First-principles data

Formula	System	Method	Remark	Result
(2×1) reconstruction of clean Si(001)	band of the bend of SiH bonded to C and two Si (mixed with the skeletal bend at C bonded to four Si; C-Si stretch of SiH2 bonded to C and Si; the highest in wavenumber of 3 such; one mode per cell) at the reacting site after the step Si2H6(g) → Si2H5* + H* (at the two atoms of one dimer (bare Si and bare C)), cell area 2.4 nm²	DFT (PBEsol)	not checked against measurements; the product may have lower forms; rough, from few k-points	IR intensity per cell summed over both in-plane directions 10 km/mol
OH-terminated amorphous SiO2 (4.1 OH nm⁻²)	band of the symmetric C-H stretch of CH3 bonded to Si (2 modes per cell) at the reacting site after the step O-H* + SiMe3Cl → O-SiMe2Cl* + CH4, cell area 1.5 nm²	rev-vdW-DF2	not checked against measurements; one small patch, and a learned potential made the glass; the product may have lower forms	integrated IR absorption intensity per cell, polarised along the surface normal 0.3 km/mol